{"formula": "triclinic CaCoP2O7", "sg": "P-1", "xc": "r2SCAN+U and HSE06", "frequency of the strongest IR mode [1/cm]": 1130, "integrated intensity of the strongest infrared absorption band [km/mol]": 1173, "infrared intensity sum [km/mol]": 7519, "ω_LO,max [1/cm]": 1242}
{"formula": "orthorhombic Mg2InSbN4", "sg": "Pmn21", "xc": "r2SCAN", "frequency of the strongest IR mode [1/cm]": 473, "integrated intensity of the strongest infrared absorption band [km/mol]": 1630, "infrared intensity sum [km/mol]": 6791, "ω_LO,max [1/cm]": 736}
{"formula": "hexagonal Cs3Er2I9", "sg": "P63/mmc", "xc": "r2SCAN+rVV10 and r2SCAN", "frequency of the strongest IR mode [1/cm]": 156, "integrated intensity of the strongest infrared absorption band [km/mol]": 334, "infrared intensity sum [km/mol]": 793, "ω_LO,max [1/cm]": 168}
{"formula": "orthorhombic Ba2VN3", "sg": "Cmce", "xc": "r2SCAN", "frequency of the strongest IR mode [1/cm]": 678, "integrated intensity of the strongest infrared absorption band [km/mol]": 2781, "infrared intensity sum [km/mol]": 8769, "ω_LO,max [1/cm]": 913}
{"formula": "rhombohedral BiMg2FeO6", "sg": "R3", "xc": "r2SCAN+U and HSE06", "frequency of the strongest IR mode [1/cm]": 447, "integrated intensity of the strongest infrared absorption band [km/mol]": 2323, "infrared intensity sum [km/mol]": 7914, "ω_LO,max [1/cm]": 667}
{"formula": "rhombohedral KCd4P3", "sg": "R-3m", "xc": "r2SCAN", "frequency of the strongest IR mode [1/cm]": 148, "integrated intensity of the strongest infrared absorption band [km/mol]": 2049, "infrared intensity sum [km/mol]": 3914, "ω_LO,max [1/cm]": 295}
{"formula": "orthorhombic GaAlSe3", "sg": "Cmc21", "xc": "r2SCAN+rVV10 and r2SCAN", "frequency of the strongest IR mode [1/cm]": 284, "integrated intensity of the strongest infrared absorption band [km/mol]": 565, "infrared intensity sum [km/mol]": 1775, "ω_LO,max [1/cm]": 352}
{"formula": "tetragonal TiGeVO6", "sg": "P42nm", "xc": "r2SCAN+U and HSE06", "frequency of the strongest IR mode [1/cm]": 212, "integrated intensity of the strongest infrared absorption band [km/mol]": 3982, "infrared intensity sum [km/mol]": 16029, "ω_LO,max [1/cm]": 847}
{"formula": "hexagonal AlSe (aluminium monoselenide)", "sg": "P63mc", "xc": "r2SCAN+rVV10 and r2SCAN", "frequency of the strongest IR mode [1/cm]": 298, "integrated intensity of the strongest infrared absorption band [km/mol]": 334, "infrared intensity sum [km/mol]": 464, "ω_LO,max [1/cm]": 461}
{"formula": "c-boron monoarsenide", "xc": "r2SCAN", "frequency of the strongest IR mode [1/cm]": 698, "integrated intensity of the strongest infrared absorption band [km/mol]": 42.6, "infrared intensity sum [km/mol]": 42.6, "ω_LO,max [1/cm]": 700, "experiment": "zone-centre LO phonon 714 cm⁻¹ (zinc blende, Raman scattering)"}
{"formula": "CaSn(H2PO2)6", "sg": "R-3", "xc": "r2SCAN+rVV10 and r2SCAN", "frequency of the strongest IR mode [1/cm]": 1180, "integrated intensity of the strongest infrared absorption band [km/mol]": 3102, "infrared intensity sum [km/mol]": 12062, "ω_LO,max [1/cm]": 2492}
{"formula": "rhombohedral SiP2Se6", "sg": "R3", "xc": "r2SCAN+rVV10 and r2SCAN", "frequency of the strongest IR mode [1/cm]": 260, "integrated intensity of the strongest infrared absorption band [km/mol]": 1682, "infrared intensity sum [km/mol]": 2537, "ω_LO,max [1/cm]": 496}
{"formula": "tetragonal Zr2RuPtBi2", "sg": "I-42d", "xc": "r2SCAN", "frequency of the strongest IR mode [1/cm]": 203, "integrated intensity of the strongest infrared absorption band [km/mol]": 1043, "infrared intensity sum [km/mol]": 2123, "ω_LO,max [1/cm]": 230}
{"formula": "monoclinic C12H24Br2CaN6O7", "sg": "C2", "xc": "r2SCAN+rVV10 and r2SCAN", "frequency of the strongest IR mode [1/cm]": 2648, "integrated intensity of the strongest infrared absorption band [km/mol]": 3415, "infrared intensity sum [km/mol]": 25668, "ω_LO,max [1/cm]": 3683}
{"formula": "triclinic AgC2S2O6F6 (silver(II) trifluoromethanesulfonate)", "sg": "P-1", "xc": "r2SCAN+rVV10 and HSE06", "frequency of the strongest IR mode [1/cm]": 1103, "integrated intensity of the strongest infrared absorption band [km/mol]": 2464, "infrared intensity sum [km/mol]": 8628, "ω_LO,max [1/cm]": 1317}
{"formula": "monoclinic LiTlHPO3", "sg": "C2", "xc": "r2SCAN+rVV10 and r2SCAN", "frequency of the strongest IR mode [1/cm]": 1071, "integrated intensity of the strongest infrared absorption band [km/mol]": 690, "infrared intensity sum [km/mol]": 3942, "ω_LO,max [1/cm]": 2353}